Computed values

According to r2SCAN+rVV10, PdPtSe₂O₆ [P1̄] (-3% axial strain in the [001] direction) has a longest Pd–X distance (X = first-shell neighbor) of 2.020 Å.

At the DFT-r2SCAN level, PdInF₆ [P1̄] (+1.2% axial strain in the [100] direction) shows a longest Pd–X distance (X = first-shell neighbor) of 2.137 Å and a mean strain normal to the load axis of -0.264 %.

At the DFT-r2SCAN level, Pd₃Au₃In₂ [Pmmm] (-1.5% axial strain in the [001] direction) shows a longest Pd–X distance (X = first-shell neighbor) of 2.941 Å and a mean strain normal to the load axis of 0.671 %.

At the DFT-r2SCAN level, VPdAu [Pmmm] (-1% uniaxial strain along [001]) shows a longest Pd–X distance (X = first-shell neighbor) of 2.810 Å and a mean strain normal to the load axis of 0.328 %.

At the DFT-r2SCAN level, NbPd2 [Immm] shows a longest Pd–X distance (X = first-shell neighbor) of 2.832 Å.

According to DFT-PBEsol, CoCu₅Pd₃ [Imm2] (at 5 GPa) has a longest Pd–X distance (X = first-shell neighbor) of 2.666 Å and a relative change in volume ΔV/V0 of -2.568 %.

At the DFT-r2SCAN level, SrPd₅Ge₂ [Immm] (at 6 GPa) shows a longest Pd–X distance (X = first-shell neighbor) of 2.939 Å and a relative change in volume ΔV/V0 of -4.625 %.

At the DFT-r2SCAN level, Mg₃PdAu₅Zn₃ [Imm2] (+1.5% axial strain in the [100] direction) shows a longest Pd–X distance (X = first-shell neighbor) of 2.758 Å and a mean strain normal to the load axis of -0.584 %.

According to DFT-PBEsol, Fe₂PdAl₂B₂ [Cmmm] has a longest Pd–X distance (X = first-shell neighbor) of 2.876 Å.

According to DFT-r2SCAN, ZrPd₆Ga [Amm2] (+0.5% biaxial strain parallel to (001)) has a longest Pd–X distance (X = first-shell neighbor) of 2.891 Å and an ε⊥ (normal to the (001) plane) of -0.456 %.

According to HSE06+D3, C₆H₁₂N₂PdS₄ [P1̄] has a longest Pd–X distance (X = first-shell neighbor) of 2.329 Å.

According to DFT-r2SCAN, PdCuAuIn [Pmmm] (at 4.5 GPa) has a longest Pd–X distance (X = first-shell neighbor) of 2.859 Å and a relative change in volume ΔV/V0 of -2.884 %.

According to DFT-PBEsol, Co₃PdNi₄ [C2/m] (+1% biaxial strain parallel to (100)) has a longest Pd–X distance (X = first-shell neighbor) of 2.565 Å and an ε⊥ (normal to the (100) plane) of -1.126 %.

According to DFT-r2SCAN, MgYPd₄SnPb [C2/m] (at 5 GPa) has a longest Pd–X distance (X = first-shell neighbor) of 3.498 Å and a relative change in volume ΔV/V0 of -4.024 %.

At the DFT-r2SCAN level, Ag₅PdAl [P1] shows a longest Pd–X distance (X = first-shell neighbor) of 3.028 Å.

According to DFT-r2SCAN, SrPd₂In [Pmma] (+1% biaxial strain parallel to (001)) has a longest Pd–X distance (X = first-shell neighbor) of 3.470 Å and an ε⊥ (normal to the (001) plane) of -0.782 %.

According to DFT-PBEsol, MnFe₂PdNi₂ [Pmmm] has a longest Pd–X distance (X = first-shell neighbor) of 2.601 Å.

At the DFT-r2SCAN level, LuPdAl [Pnma] (+3% uniaxial strain along [001]) shows a longest Pd–X distance (X = first-shell neighbor) of 2.977 Å and a mean strain normal to the load axis of -1.080 %.

According to DFT-r2SCAN, Pd₈Se₇S [P1] (at 4.5 GPa) has a longest Pd–X distance (X = first-shell neighbor) of 2.460 Å and a relative change in volume ΔV/V0 of -3.769 %.

At the r2SCAN+D3(BJ) level, PdHF6 [C2/m] (-1.5% biaxial strain in the (001) plane) shows a longest Pd–X distance (X = first-shell neighbor) of 1.938 Å and an ε⊥ (normal to the (001) plane) of 0.497 %.

According to DFT-r2SCAN, Sc₂PdSi₂ [C2/m] (-1.2% axial strain in the [001] direction) has a longest Pd–X distance (X = first-shell neighbor) of 2.523 Å and a mean strain normal to the load axis of 0.293 %.

According to r2SCAN+rVV10, PdNb₂Te₆ [C2/m] (-3% axial strain in the [010] direction) has a longest Pd–X distance (X = first-shell neighbor) of 2.647 Å and a mean strain normal to the load axis of 0.659 %.

According to DFT-r2SCAN, TiPd₃ [Pmmn] has a longest Pd–X distance (X = first-shell neighbor) of 2.825 Å.

According to DFT-r2SCAN, PdNiGe₂ [P2₁/m] (-1.2% axial strain in the [001] direction) has a longest Pd–X distance (X = first-shell neighbor) of 2.928 Å and a mean strain normal to the load axis of 0.424 %.